Relaxed structures from a DFT study of the etch step (*C)3Si• + CF4(g) → (*C)3SiF + CF3(g) (the dangling bond taking F from CF4) on 4H-SiC(0001), with one H on each top Si atom

They can include metastable forms, forms that only their symmetry keeps from distorting, and reference structures, such as a clean host or a free molecule. Many lattices were held, and may come from another functional. Learned potentials proposed many of the starting structures, and made any amorphous part.

A slab (49 C, 4 F, 23 H and 48 Si atoms, net moment 1 μB), relaxed in r2SCAN+rVV10 with the first 36 atoms held:
124
Lattice="10.6518 0 0 -5.3259 9.2248 0 0 0 27.5" pbc="T T F"
H 0 0 6
H 5.326 0 6
H 2.663 1.537 6
H 7.989 1.537 6
H 0 3.075 6
H 5.326 3.075 6
H -2.663 4.612 6
H 2.663 4.612 6
H 0 6.15 6
H 5.326 6.15 6
H -2.663 7.687 6
H 2.663 7.687 6
C 0 0 7.098
C 5.326 0 7.098
C 2.663 1.537 7.098
C 7.989 1.537 7.098
C 0 3.075 7.098
C 5.326 3.075 7.098
C -2.663 4.612 7.098
C 2.663 4.612 7.098
C 0 6.15 7.098
C 5.326 6.15 7.098
C -2.663 7.687 7.098
C 2.663 7.687 7.098
Si 3.551 0 7.729
Si 8.877 0 7.729
Si 0.888 1.537 7.729
Si 6.214 1.537 7.729
Si -1.775 3.075 7.729
Si 3.551 3.075 7.729
Si 0.888 4.612 7.729
Si 6.213 4.612 7.729
Si -1.775 6.15 7.729
Si 3.551 6.15 7.729
Si -4.438 7.687 7.729
Si 0.888 7.687 7.729
C 3.552 0 9.615
C 8.877 0 9.615
C 0.889 1.537 9.615
C 6.214 1.538 9.615
C -1.775 3.075 9.615
C 3.551 3.075 9.615
C 0.888 4.612 9.615
C 6.214 4.612 9.615
C -1.775 6.15 9.615
C 3.551 6.15 9.615
C -4.437 7.687 9.615
C 0.889 7.688 9.615
Si 0.001 0 10.244
Si 5.327 0 10.244
Si 2.664 1.537 10.243
Si 7.99 1.538 10.244
Si 0 3.074 10.243
Si 5.326 3.076 10.243
Si -2.662 4.612 10.244
Si 2.663 4.612 10.244
Si 5.326 6.149 10.243
Si 0 6.151 10.243
Si -2.661 7.687 10.243
Si 2.664 7.687 10.243
C 5.328 0.001 12.127
C 2.664 1.537 12.125
C 7.992 1.537 12.125
C 0.001 3.073 12.125
C 5.326 3.076 12.125
C -2.662 4.612 12.127
C 2.663 4.612 12.127
C 5.326 6.148 12.125
C 0.001 6.152 12.124
C -2.66 7.687 12.125
C 2.664 7.687 12.126
C -5.324 9.224 12.127
Si 1.777 -0.001 12.761
Si 7.103 0.001 12.761
Si -0.886 1.537 12.761
Si 4.44 1.538 12.761
Si 1.776 3.075 12.761
Si 7.102 3.074 12.758
Si -0.884 4.612 12.757
Si 4.439 4.612 12.761
Si -3.55 6.151 12.758
Si 1.776 6.15 12.761
Si -0.886 7.688 12.761
Si 4.44 7.686 12.761
C 1.777 0.001 14.652
C 7.103 0 14.652
C -0.886 1.538 14.653
C 4.439 1.538 14.652
C 1.778 3.075 14.652
C 7.099 3.068 14.653
C -0.878 4.612 14.651
C 4.44 4.612 14.653
C -3.553 6.157 14.653
C 1.778 6.151 14.652
C -0.886 7.687 14.653
C 4.439 7.687 14.652
Si 0.002 -0.001 15.27
Si 5.328 0 15.27
Si 2.665 1.538 15.27
Si 7.991 1.535 15.274
Si 0.004 3.074 15.272
Si 5.325 3.075 15.275
Si -2.66 4.613 15.251
Si 2.664 4.613 15.27
Si 0.004 6.151 15.272
Si 5.325 6.15 15.274
Si -2.661 7.69 15.273
Si 2.665 7.687 15.27
H 5.328 0.001 16.76
H 2.664 1.538 16.76
H 7.992 1.534 16.764
H 0.005 3.075 16.762
H 5.323 3.075 16.765
H 2.661 4.613 16.76
H 0.003 6.149 16.762
H 5.323 6.15 16.765
H -2.66 7.693 16.764
H 2.664 7.687 16.76
H -5.322 9.222 16.759
F 7.048 4.546 18.867
C 6.891 4.525 20.184
F 5.603 4.419 20.474
F 7.545 3.489 20.688
F 7.371 5.646 20.703

A slab (49 C, 4 F, 23 H and 48 Si atoms, net moment 1 μB), relaxed in r2SCAN+rVV10 with the first 36 atoms held:
124
Lattice="10.6518 0 0 -5.3259 9.2248 0 0 0 27.5" pbc="T T F"
H 0 0 6
H 5.326 0 6
H 2.663 1.537 6
H 7.989 1.537 6
H 0 3.075 6
H 5.326 3.075 6
H -2.663 4.612 6
H 2.663 4.612 6
H 0 6.15 6
H 5.326 6.15 6
H -2.663 7.687 6
H 2.663 7.687 6
C 0 0 7.098
C 5.326 0 7.098
C 2.663 1.537 7.098
C 7.989 1.537 7.098
C 0 3.075 7.098
C 5.326 3.075 7.098
C -2.663 4.612 7.098
C 2.663 4.612 7.098
C 0 6.15 7.098
C 5.326 6.15 7.098
C -2.663 7.687 7.098
C 2.663 7.687 7.098
Si 3.551 0 7.729
Si 8.877 0 7.729
Si 0.888 1.537 7.729
Si 6.214 1.537 7.729
Si -1.775 3.075 7.729
Si 3.551 3.075 7.729
Si 0.888 4.612 7.729
Si 6.213 4.612 7.729
Si -1.775 6.15 7.729
Si 3.551 6.15 7.729
Si -4.438 7.687 7.729
Si 0.888 7.687 7.729
C 3.551 0 9.615
C 8.877 0 9.615
C 0.888 1.537 9.615
C 6.213 1.537 9.615
C -1.775 3.075 9.615
C 3.551 3.075 9.615
C 0.888 4.612 9.615
C 6.213 4.612 9.615
C -1.775 6.15 9.615
C 3.551 6.15 9.615
C -4.438 7.687 9.615
C 0.888 7.687 9.615
Si 0 0 10.244
Si 5.326 0 10.244
Si 2.663 1.537 10.243
Si 7.989 1.537 10.243
Si 0 3.075 10.243
Si 5.326 3.074 10.243
Si -2.663 4.612 10.243
Si 2.663 4.612 10.244
Si 0 6.15 10.243
Si 5.326 6.15 10.243
Si -2.663 7.687 10.243
Si 2.663 7.687 10.243
C 0 0 12.125
C 5.326 -0.001 12.125
C 2.663 1.537 12.125
C 7.989 1.537 12.126
C 0.001 3.075 12.126
C 5.326 3.074 12.126
C -2.663 4.612 12.126
C 2.664 4.612 12.125
C 0.001 6.149 12.125
C 5.326 6.15 12.126
C -2.663 7.687 12.125
C 2.663 7.687 12.125
Si 1.775 0.001 12.759
Si 7.101 -0.001 12.761
Si -0.888 1.537 12.761
Si 4.438 1.537 12.761
Si 1.776 3.075 12.76
Si 7.1 3.073 12.758
Si -0.885 4.612 12.758
Si 4.438 4.612 12.761
Si 1.776 6.15 12.759
Si -3.552 6.151 12.758
Si -0.887 7.687 12.76
Si 4.438 7.688 12.76
C 1.775 0 14.649
C 1.776 6.149 14.649
C 7.101 0 14.651
C -0.888 1.537 14.652
C 4.439 1.537 14.651
C 1.775 3.075 14.651
C 7.103 3.077 14.653
C -0.891 4.612 14.654
C 4.438 4.612 14.652
C -3.549 6.147 14.654
C -0.887 7.687 14.651
C 4.439 7.687 14.65
Si -2.663 4.611 15.226
Si 0 -0.001 15.271
Si 5.326 0 15.272
Si 2.663 1.537 15.27
Si 7.99 1.535 15.273
Si 0.001 3.072 15.272
Si 5.324 3.075 15.273
Si 2.662 4.612 15.271
Si 5.323 6.149 15.273
Si 0.002 6.152 15.269
Si -2.662 7.69 15.268
Si 2.663 7.687 15.269
H 0 0 16.76
H 2.662 1.535 16.759
H 7.988 1.529 16.761
H 0.009 3.071 16.76
H 5.32 3.07 16.761
H 2.66 4.614 16.76
F 7.987 4.605 16.835
H 0.015 6.155 16.756
H 5.32 6.156 16.761
H -2.664 7.7 16.756
H 2.663 7.685 16.758
H -0.003 9.219 16.762
C -1.652 6.353 18.925
F -0.939 5.305 19.297
F -1.08 7.481 19.316
F -2.893 6.27 19.368

A slab (49 C, 4 F, 23 H and 48 Si atoms, net moment 1 μB), relaxed in r2SCAN+rVV10 with the first 36 atoms held:
124
Lattice="10.6518 0 0 -5.3259 9.2248 0 0 0 27.5" pbc="T T F"
H 0 0 6
H 5.326 0 6
H 2.663 1.537 6
H 7.989 1.537 6
H 0 3.075 6
H 5.326 3.075 6
H -2.663 4.612 6
H 2.663 4.612 6
H 0 6.15 6
H 5.326 6.15 6
H -2.663 7.687 6
H 2.663 7.687 6
C 0 0 7.098
C 5.326 0 7.098
C 2.663 1.537 7.098
C 7.989 1.537 7.098
C 0 3.075 7.098
C 5.326 3.075 7.098
C -2.663 4.612 7.098
C 2.663 4.612 7.098
C 0 6.15 7.098
C 5.326 6.15 7.098
C -2.663 7.687 7.098
C 2.663 7.687 7.098
Si 3.551 0 7.729
Si 8.877 0 7.729
Si 0.888 1.537 7.729
Si 6.214 1.537 7.729
Si -1.775 3.075 7.729
Si 3.551 3.075 7.729
Si 0.888 4.612 7.729
Si 6.213 4.612 7.729
Si -1.775 6.15 7.729
Si 3.551 6.15 7.729
Si -4.438 7.687 7.729
Si 0.888 7.687 7.729
C 3.551 0 9.615
C 0.888 1.536 9.615
C 6.214 1.537 9.616
C -1.775 3.075 9.614
C 3.55 3.074 9.615
C 0.887 4.612 9.616
C 6.214 4.612 9.615
C -1.775 6.149 9.615
C 3.55 6.149 9.615
C -4.438 7.686 9.616
C 0.888 7.687 9.615
C 3.551 9.224 9.615
Si 0 -0.001 10.245
Si 5.326 0 10.245
Si 2.663 1.537 10.244
Si 7.99 1.537 10.244
Si 0 3.073 10.243
Si 5.326 3.075 10.243
Si -2.663 4.612 10.244
Si 2.663 4.612 10.245
Si 5.326 6.148 10.244
Si 0 6.15 10.244
Si -2.662 7.687 10.243
Si 2.663 7.687 10.244
C 5.326 0 12.128
C 2.663 1.536 12.127
C 7.991 1.537 12.125
C -0.001 3.073 12.125
C 5.326 3.075 12.126
C -2.663 4.611 12.128
C 2.662 4.611 12.128
C -0.001 6.15 12.126
C 5.326 6.147 12.126
C -2.661 7.686 12.126
C 2.663 7.686 12.126
C -5.325 9.223 12.128
Si 7.102 0 12.762
Si -0.887 1.536 12.761
Si 4.439 1.538 12.763
Si 1.774 3.073 12.762
Si 7.101 3.073 12.759
Si -0.886 4.611 12.758
Si 4.438 4.611 12.762
Si -3.551 6.149 12.758
Si 1.774 6.149 12.762
Si -0.887 7.686 12.762
Si 4.439 7.685 12.762
Si -3.549 9.223 12.762
C 1.777 -0.001 14.653
C -0.887 1.536 14.653
C 4.438 1.536 14.654
C 1.777 3.073 14.654
C 7.098 3.067 14.654
C -0.879 4.611 14.654
C 4.439 4.612 14.653
C 1.776 6.15 14.654
C -3.554 6.155 14.654
C -0.887 7.686 14.654
C 4.438 7.686 14.654
C 1.776 9.222 14.654
Si 2.663 1.536 15.273
Si 7.99 1.534 15.274
Si 0.002 3.072 15.274
Si 5.324 3.073 15.275
Si -2.662 4.611 15.253
Si 2.663 4.611 15.271
Si 5.324 6.149 15.274
Si 0.002 6.15 15.275
Si -2.661 7.688 15.274
Si 2.664 7.686 15.272
Si -5.325 9.223 15.27
Si 0.001 9.223 15.271
H -0.001 0.001 16.759
H 2.663 1.536 16.763
H 7.992 1.531 16.764
H 0.003 3.069 16.764
H 5.32 3.075 16.765
H 2.664 4.611 16.761
H 5.323 6.149 16.764
H 0.002 6.153 16.765
H -2.661 7.689 16.764
H 2.663 7.687 16.763
H 0 9.222 16.761
F -3.043 5.306 19.134
F 5.823 5.859 20.224
C 7.147 5.891 20.231
F -3.092 7.15 20.266
F 7.6 5.249 21.297

A slab (49 C, 4 F, 23 H and 48 Si atoms, net moment 1 μB), relaxed in r2SCAN+rVV10 with the first 36 atoms held:
124
Lattice="10.6518 0 0 -5.3259 9.2248 0 0 0 27.5" pbc="T T F"
H 0 0 6
H 5.326 0 6
H 2.663 1.537 6
H 7.989 1.537 6
H 0 3.075 6
H 5.326 3.075 6
H -2.663 4.612 6
H 2.663 4.612 6
H 0 6.15 6
H 5.326 6.15 6
H -2.663 7.687 6
H 2.663 7.687 6
C 0 0 7.098
C 5.326 0 7.098
C 2.663 1.537 7.098
C 7.989 1.537 7.098
C 0 3.075 7.098
C 5.326 3.075 7.098
C -2.663 4.612 7.098
C 2.663 4.612 7.098
C 0 6.15 7.098
C 5.326 6.15 7.098
C -2.663 7.687 7.098
C 2.663 7.687 7.098
Si 3.551 0 7.729
Si 8.877 0 7.729
Si 0.888 1.537 7.729
Si 6.214 1.537 7.729
Si -1.775 3.075 7.729
Si 3.551 3.075 7.729
Si 0.888 4.612 7.729
Si 6.213 4.612 7.729
Si -1.775 6.15 7.729
Si 3.551 6.15 7.729
Si -4.438 7.687 7.729
Si 0.888 7.687 7.729
C 3.551 0.001 9.615
C 8.877 0 9.615
C 0.888 1.537 9.615
C 6.214 1.538 9.616
C -1.775 3.075 9.615
C 3.55 3.075 9.615
C 0.888 4.613 9.616
C 6.214 4.613 9.615
C -1.775 6.15 9.615
C 3.55 6.15 9.615
C -4.438 7.687 9.615
C 0.888 7.688 9.615
Si 0 0 10.244
Si 5.326 0.001 10.245
Si 2.663 1.538 10.244
Si 7.99 1.538 10.243
Si 0 3.075 10.243
Si 5.326 3.076 10.243
Si -2.663 4.613 10.243
Si 2.663 4.613 10.245
Si 5.326 6.149 10.243
Si 0 6.151 10.243
Si -2.662 7.688 10.243
Si 2.663 7.688 10.244
C 0.001 0 12.127
C 5.327 0.002 12.128
C 2.663 1.538 12.126
C 7.991 1.538 12.125
C 0 3.074 12.125
C 5.325 3.077 12.125
C -2.662 4.613 12.126
C 2.662 4.613 12.127
C 5.326 6.149 12.125
C 0 6.152 12.125
C -2.661 7.688 12.125
C 2.663 7.688 12.126
Si 1.777 0 12.762
Si 7.102 0.002 12.762
Si -0.887 1.537 12.761
Si 4.439 1.539 12.761
Si 1.775 3.075 12.762
Si 7.101 3.074 12.757
Si -0.886 4.613 12.757
Si 4.438 4.613 12.761
Si -3.551 6.152 12.757
Si 1.775 6.151 12.762
Si -0.887 7.688 12.762
Si 4.439 7.687 12.761
C 1.777 0.001 14.653
C 7.103 0.001 14.654
C -0.887 1.538 14.653
C 4.438 1.538 14.652
C 1.776 3.075 14.653
C 7.098 3.069 14.651
C -0.879 4.613 14.653
C 4.439 4.613 14.654
C -3.554 6.158 14.651
C 1.776 6.152 14.653
C -0.887 7.688 14.654
C 4.438 7.687 14.651
Si -2.663 4.613 15.25
Si 0.001 -0.001 15.268
Si 5.327 0.002 15.271
Si 2.664 1.539 15.271
Si 7.991 1.538 15.274
Si 0.002 3.073 15.274
Si 5.325 3.075 15.273
Si 2.662 4.613 15.271
Si 0.002 6.152 15.273
Si 5.325 6.151 15.273
Si -2.662 7.69 15.275
Si 2.665 7.688 15.271
H 5.326 0.006 16.76
H 2.666 1.539 16.761
H 7.994 1.544 16.764
H 0.001 3.07 16.764
H 5.324 3.074 16.763
H 2.658 4.614 16.761
H 0.006 6.154 16.762
H 5.325 6.153 16.763
H -2.662 7.687 16.765
H 2.67 7.689 16.762
H 5.327 9.22 16.757
F -1.824 4.978 18.979
F 0.284 4.721 19.402
F -0.636 6.667 19.626
C -0.821 5.362 19.757
F -1.11 5.08 21.019
